We ran HSE06 on PbBiO2I in #62 and found that its calculated least direct gap is 2.96 eV.